Computed values

zincblende Si0.5Ge0.5, biaxially strained by +1.6% in the (110) plane, cell otherwise fixed by PBEsol => wavenumber of the lowest-lying optical phonon at the Brillouin zone centre (negative if imaginary) 390.1 cm^-1
θ-CuGa2 in P4/mmm, +4.5% biaxial strain in the (001) plane, other dimensions held by r2SCAN => wavenumber of the lowest-lying optical phonon at the Brillouin zone centre (negative if imaginary) 82.31 cm^-1